First-principles data

At the WC level, ordered Ba₁.₅Sr₀.₅ZrO₄ (space group Amm2, no. 38) (ε_[001] = +3%, uniaxial) (remark: doubtful) shows an electron band mass of 0.53 m_0. At the GGA-PBE level, VSnO4 (space group Pnc2) shows a volume per atom of 11.2 Å^3/atom. According to SevenNet-0 (machine-learned potential), TaRuCo₂ (space group P4/mmm, no. 123) has a volume per atom of 13.1 Å^3/atom. At the rev-vdW-DF2 level, PbSi₃C₂Ge₂ (space group P3m1, no. 156) (pressure: 2 GPa) (remark: doubtful: the k-mesh, or the interpolation on it, may be too coarse) shows a near-Fermi-level density of states (DOS, window half-width ≈ 0.2 eV) of 0.170 states/eV per atom. At the HSE level, BiScO₃ (space group R3c, no. 161) ((0001) in-plane biaxial strain of -1%) shows a calculated E_gap of 4.22 eV. According to GGA-PBEsol, NaMgNdHg (space group F-43m, no. 216) (remark: not the ground state) has an a of 7.476 Å, a mass per unit volume of 6.233 g/cm³ and a mean NN distance of 3.237 Å. At the GGA-PBE level, Co2GaSn (space group P4/mmm) (at 9 GPa) shows a magnetic moment of 0.33 μB/atom. At the GLLB-SC level, Pb6SeTe5 (space group C2/m) (-1.2% biaxial strain in the (100) plane) shows a hole effective mass (harmonic mean over directions) of 0.145 m_0.